TlPS3 (space group Immm); HSE06; computed band gap: 2.63 eV
Li2SrSiO4 (space group P3121); r²SCAN; density ρ: 3.56 g/cm^3; E_compound − E_competing phases: -20 meV atom⁻¹; cohesive energy: 5.52 eV per atom
K₂Fe₃O₂F₇ (space group C2, monoclinic); r2SCAN+U; cell volume per atom: 13.3 Å³ per atom
UScTc₂ (space group R3̄m, rhombohedral); r²SCAN; computed band gap: 0.00 eV